| Compound | Case | Functional | Remark | A_iso(⁶⁹Ga) [MHz] | Dipolar hyperfine coupling T(⁶⁹Ga) (A∥ = A_iso + 2T) [MHz] |
|---|---|---|---|---|---|
| beta-Ga2O3 | V(Ga)–Be(Ga) center, charge -1, spin 1/2, on the Ga site with 4 O at a mean 1.84 Å and the Ga site with 6 O at a mean 2.00 Å, about C1 symmetry, nucleus: Ga with 4 O at 1.81 to 1.85 Å, 4.07 Å from the atom with the most spin | r2SCAN on HSE06 geometries | this charge is never the stable one; the ground state is unsure; the isotropic part lacks core polarization; in a test radical the isotropic part was over 25% off the all-electron value | 5.94 | 1.02 |
| alpha-GaN | Re(Ga) center, charge +1, spin 1/2, about Cs symmetry, nucleus: Ga with 4 N at 1.93 to 1.98 Å, 3.28 Å from the atom with the most spin, mean of 2 alike | r2SCAN on HSE06 geometries | the isotropic part lacks core polarization; in a test radical the isotropic part was over 25% off the all-electron value | 63.2 | 3.77 |